{"compound": "W4Rh5Cu", "space_group": "Pmmm", "method": "DFT-r2SCAN", "W 5d partial density of states at the Fermi level per eV per W atom": 0.76, "Rh 4d partial density of states at the Fermi level per eV per Rh atom": 0.39, "Cu 3d partial density of states at the Fermi level per eV per Cu atom": 0.21}
{"compound": "La6Sb3AsS2", "space_group": "C2/m", "method": "r²SCAN+rVV10", "La 5d partial density of states at the Fermi level per eV per La atom": 0.54, "La 4f partial density of states at the Fermi level per eV per La atom": 0.089, "Sb 5s partial density of states at the Fermi level per eV per Sb atom": 0.001, "Sb 5p partial density of states at the Fermi level per eV per Sb atom": 0.10, "As 4s partial density of states at the Fermi level per eV per As atom": 0.003, "As 4p partial density of states at the Fermi level per eV per As atom": 0.081}
{"compound": "Sc3Te3Se", "space_group": "No. 214", "method": "r²SCAN+rVV10", "Sc 3d partial density of states at the Fermi level per eV per Sc atom": 0.90, "Te 5s partial density of states at the Fermi level per eV per Te atom": 0.001, "Te 5p partial density of states at the Fermi level per eV per Te atom": 0.13, "Se 4p partial density of states at the Fermi level per eV per Se atom": 0.033}
{"compound": "PdInGa3", "space_group": "No. 11", "method": "DFT-r2SCAN", "Pd 4d partial density of states at the Fermi level per eV per Pd atom": 0.15, "In 5s partial density of states at the Fermi level per eV per In atom": 0.098, "In 5p partial density of states at the Fermi level per eV per In atom": 0.23, "Ga 4s partial density of states at the Fermi level per eV per Ga atom": 0.095, "Ga 4p partial density of states at the Fermi level per eV per Ga atom": 0.19}
{"compound": "Ca3Sn2", "space_group": "P4/mbm", "method": "DFT-r2SCAN", "Ca 3d partial density of states at the Fermi level per eV per Ca atom": 0.39, "Sn 5s partial density of states at the Fermi level per eV per Sn atom": 0.006, "Sn 5p partial density of states at the Fermi level per eV per Sn atom": 0.34}
{"compound": "Ti2IrAu", "space_group": "No. 123", "method": "DFT-r2SCAN", "Ti 3d partial density of states at the Fermi level per eV per Ti atom": 1.22, "Ir 5d partial density of states at the Fermi level per eV per Ir atom": 0.26, "Au 5d partial density of states at the Fermi level per eV per Au atom": 0.13}
{"compound": "BaAgInGe2", "space_group": "I-4m2", "method": "DFT-r2SCAN", "Ba 5d partial density of states at the Fermi level per eV per Ba atom": 0.19, "Ag 4d partial density of states at the Fermi level per eV per Ag atom": 0.039, "In 5s partial density of states at the Fermi level per eV per In atom": 0.088, "In 5p partial density of states at the Fermi level per eV per In atom": 0.10, "Ge 4s partial density of states at the Fermi level per eV per Ge atom": 0.040, "Ge 4p partial density of states at the Fermi level per eV per Ge atom": 0.20}
{"compound": "Rh2SbAs", "space_group": "P21/m", "method": "DFT-r2SCAN", "Rh 4d partial density of states at the Fermi level per eV per Rh atom": 0.58, "Sb 5s partial density of states at the Fermi level per eV per Sb atom": 0.074, "Sb 5p partial density of states at the Fermi level per eV per Sb atom": 0.22, "As 4s partial density of states at the Fermi level per eV per As atom": 0.082, "As 4p partial density of states at the Fermi level per eV per As atom": 0.25}
{"compound": "Mn2Pt9Al", "space_group": "No. 123", "method": "DFT-r2SCAN", "Mn 3d partial density of states at the Fermi level per eV per Mn atom": 0.23, "Pt 5d partial density of states at the Fermi level per eV per Pt atom": 0.82, "Al 3p partial density of states at the Fermi level per eV per Al atom": 0.10}
{"compound": "Ag4InGa4", "space_group": "No. 137", "method": "DFT-r2SCAN", "Ag 4d partial density of states at the Fermi level per eV per Ag atom": 0.049, "In 5s partial density of states at the Fermi level per eV per In atom": 0.092, "In 5p partial density of states at the Fermi level per eV per In atom": 0.30, "Ga 4s partial density of states at the Fermi level per eV per Ga atom": 0.080, "Ga 4p partial density of states at the Fermi level per eV per Ga atom": 0.30}
{"compound": "HfTiMoAl", "space_group": "No. 99", "method": "DFT-r2SCAN", "Hf 5d partial density of states at the Fermi level per eV per Hf atom": 0.46, "Ti 3d partial density of states at the Fermi level per eV per Ti atom": 0.56, "Mo 4d partial density of states at the Fermi level per eV per Mo atom": 0.67, "Al 3p partial density of states at the Fermi level per eV per Al atom": 0.29}
{"compound": "ZrMoCr4", "space_group": "No. 216", "method": "DFT-r2SCAN", "Zr 4d partial density of states at the Fermi level per eV per Zr atom": 0.54, "Mo 4d partial density of states at the Fermi level per eV per Mo atom": 0.81, "Cr 3d partial density of states at the Fermi level per eV per Cr atom": 0.86}
{"compound": "Y2Co5Si4", "space_group": "No. 69", "method": "DFT-r2SCAN", "Y 4d partial density of states at the Fermi level per eV per Y atom": 0.52, "Co 3d partial density of states at the Fermi level per eV per Co atom": 0.64, "Si 3p partial density of states at the Fermi level per eV per Si atom": 0.26}
{"compound": "Ti8WGa2", "space_group": "No. 12", "method": "DFT-r2SCAN", "Ti 3d partial density of states at the Fermi level per eV per Ti atom": 0.88, "W 5d partial density of states at the Fermi level per eV per W atom": 0.35, "Ga 4s partial density of states at the Fermi level per eV per Ga atom": 0.020, "Ga 4p partial density of states at the Fermi level per eV per Ga atom": 0.40}
{"compound": "Y2Pd3P", "space_group": "No. 69", "method": "DFT-r2SCAN", "Y 4d partial density of states at the Fermi level per eV per Y atom": 0.30, "Pd 4d partial density of states at the Fermi level per eV per Pd atom": 0.16, "P 3p partial density of states at the Fermi level per eV per P atom": 0.23}
{"compound": "Ru3Sn7", "space_group": "Im-3m", "method": "DFT-r2SCAN", "Ru 4d partial density of states at the Fermi level per eV per Ru atom": 0.46, "Sn 5s partial density of states at the Fermi level per eV per Sn atom": 0.061, "Sn 5p partial density of states at the Fermi level per eV per Sn atom": 0.32}